{"compound": "TeMoO6", "space_group": "No. 123", "system": "constrained to the WMoO6 lattice", "method": "r2SCAN meta-GGA", "remark": "doubtful", "density of electronic states g(E) within roughly 0.2 eV on either side of the Fermi level [states/eV per atom]": 0.092}
{"compound": "SrPd2AsBi", "space_group": "I4mm", "system": "on the lattice of SrPd2AsSb", "method": "GGA-PBEsol", "density of electronic states g(E) within roughly 0.2 eV on either side of the Fermi level [states/eV per atom]": 0.380}
{"compound": "Sr2CuO2Br2", "space_group": "No. 139", "system": "uniaxial [001] strain of +2.25%", "method": "LAK", "density of electronic states g(E) within roughly 0.2 eV on either side of the Fermi level [states/eV per atom]": 0.118}
{"compound": "In5N2As3", "space_group": "No. 160", "method": "r2SCAN meta-GGA", "density of electronic states g(E) within roughly 0.2 eV on either side of the Fermi level [states/eV per atom]": 0.124}